Calculated properties

According to r2SCAN meta-GGA, Y5Cu [P4/mmm] has a resistivity times mean free path along worst axis of 78.8 ×10⁻¹⁶ Ω m².